First-principles data

We ran OFR2 on HfSn<sub>2</sub>Se<sub>6</sub> [C2/m, monoclinic] and found that its calculated minimum direct band gap is 0.519 eV.